{"compound": "rock-salt SnSe", "space_group": "Fm-3m", "method": "DFT-PBEsol", "lattice constant a [Å]": 5.941, "density [g/cm³]": 6.263, "mean distance to the nearest neighbour [Å]": 2.970, "mean distance from Sn to its 6 nearest neighbours [Å]": 2.970, "expt.": "a = 6.023 Å (NaCl type); SnSe (orthorhombic, Pnma): density 6.174 g/cm³"}